Task: estimate the LAK on r2SCAN geometries result for P63mc ZnO containing 1.2×10²¹ cm⁻³ of Mn_Zn substitutional defects (2.78% of Zn sites) (neutral dopants in a periodic supercell, undoped r2SCAN lattice parameters, without SOC) (remark: not checked against measurements).
Answer: calculated mean energy of the second-lowest spin-majority Mn d level within the gap, measured from the valence-band maximum 0.86 eV, calculated bottom of the second-lowest majority-spin Mn d level in the gap (above the valence band edge) 0.77 eV, calculated top of the second-lowest majority-spin Mn d level in the gap (above the valence band edge) 0.95 eV, filling of the second-lowest majority-spin Mn d level in the gap 100 % and share on Mn of the second-lowest majority-spin Mn d level in the gap 67 %